First-principles data

AgCu5 (P4/mmm) by PBEsol → volume 12.3 Å³/atom
Ga2As2STe5 (R3m) by rVV10 (remark: without LO-TO splitting) → highest zone-center phonon 221 cm-1
rock-salt ScSe (Fm-3m) by TPSS → density of states within about 0.2 eV of the Fermi level 0.612 states/eV per atom, mean Fermi velocity 6.556 10⁵ m/s
Pb3HgSTe3 (R3m) by PET-OMAD-S (machine-learned potential) (remark: doubtful: the cell is unstable against strain in DFT) → elastic constant C11 54.02 GPa, elastic constant C12 45.49 GPa, elastic constant C13 37.07 GPa, elastic constant C33 63.67 GPa, elastic constant C44 1.84 GPa
ordered MgSn0.25Ge0.75N2 (P1) by r2SCAN → theoretical band gap 2.76 eV
GaBNSb (P3m1), biaxially strained by +2.4% in the (0001) plane by rSCAN → theoretical band gap 0.00 eV
TiNbTa4C6 (C2/m) by r²SCAN+SOC → density of states within about 0.4 eV of the Fermi level 0.302 states/eV per atom, energy of mixing from TiTa2C3 and NbTa2C3 in the Immm structure -3.207 meV/atom
MAX-phase niobium gallium carbide, biaxially strained by -1.5% in the (0001) plane by mBEEF → volume 14.1 Å³/atom
ordered Cd0.6Zn0.4Se0.6S0.2Te0.2 (Cm), -1% uniaxial deformation along [010] by PBEsol → volume 25.8 Å³/atom
RbNa2TaSe4 (I-42m) by AM05 → theoretical band gap 2.02 eV
Li2BiIO6 (Fm-3m) by MACE-MPA-0 (machine-learned potential) → formation energy -1.07 eV/atom
Rb2NaTiOF5 (I4mm) by r²SCAN+D3(BJ) → formation energy -3.34 eV/atom
aluminum monoxycarbide (Al2CO) (R-3m), biaxially strained by +2% in the (11-20) plane by vdW-DF → energy relative to the unstrained cell 9.203 meV/atom, mean in-plane stress, positive in tension 6.734 GPa
Ti6PtAu (Pm-3) by rSCAN → formation energy -0.54 eV/atom
ordered AgAl0.5Ga0.5S2 (I-4) by r2SCAN → theoretical smallest direct gap 2.043 eV
cubic Laves phase YbCo2, biaxially strained by +2% in the (001) plane by r2SCAN (remark: without LO-TO splitting) → highest zone-center phonon 261 cm-1